{"compound": "aminated monoclinic HfO2(001) (bridging NH2: 3.8 nm⁻², bridging OH: 3.8 nm⁻²)", "system": "surface Hf atom (bonded to 5 O and N, and to F of the adsorbate; 1.2 Å below the adsorbate-free surface's top heavy atom; one of 2 alike) beside reacted MoF6 (split into F5Mo (on O) and F (on Hf)), coverage 0.95 per nm²", "method": "PBEsol ΔSCF on r²SCAN+rVV10 geometries", "remark": "its lab check passed, but had no case like this; the surface is metastable, as it has a lower form; its calibration, in a metal, may not carry over; other products may be lower; less sure for a transition metal in a compound", "binding energy Eb of the hafnium 4f7/2 level with respect to the vacuum level of the surface without adsorbates (calibrated to one measured line) [eV]": 20.27}